Calculated properties

With transition-state theory on ωB97M-V//r2SCAN+rVV10, we obtain for HfCl4 adsorbed on a full inhibitor layer of benzoic acid (bound by PhCOOH + OH* → C7H5O2* + H2O; 5.0 per nm²), less one molecule per cell, on a-HfO2 with a surface OH coverage of 6.7 per nm² (1.19 nm² of surface per supercell) (remark: not checked against measurements; one patch of a glass that a learned potential made; with estimated vibrations) a Arrhenius activation energy of molecular desorption (250 °C) of 0.54 eV, a log10 of the rate constant of molecular desorption in s⁻¹ (150 °C) of 10.0, a log10 of the rate constant of molecular desorption in s⁻¹ (250 °C) of 11.3 and a log10 of the rate constant of molecular desorption in s⁻¹ (350 °C) of 12.1.